Computed values

When HfCo2Ga (space group Pm-3m) is calculated with LDA (remark: doubtful), the energy relative to the Fm-3m order is 107.0 meV/atom.
We ran RPA@PBEsol on ZrCo₂Al (space group P4/mmm) (P4/mmm ordering, 33% unlike pairs) (remark: doubtful: it includes the strain energy of another functional's geometry) and found that its energy relative to the Fm-3m order is 151.5 meV/atom.
When PtNiAl₂ (space group P4/mmm) (P4/mmm ordering, 67% unlike pairs) is calculated with PBEsol (remark: doubtful), the energy relative to the Fm-3m order is 35.06 meV/atom.
We ran r²SCAN on GdAg₂In (space group P4/mmm) (P4/mmm ordering, 67% unlike pairs) (remark: doubtful: it includes the strain energy of another functional's geometry) and found that its energy relative to the Fm-3m order is 161.0 meV/atom.